{"compound": "CoNi4Si10", "space_group": "C2/m, monoclinic", "system": "Co_Si^{0} (site 3 of 5), 45-atom supercell, elemental reference states", "method": "MACE-MPA-0 (machine-learned potential)", "E_form [eV]": -0.07}
{"compound": "ordered MoSe0.5Te1.5", "space_group": "C2/m, monoclinic", "method": "HSE06 hybrid DFT", "theoretical bandgap [eV]": 1.10}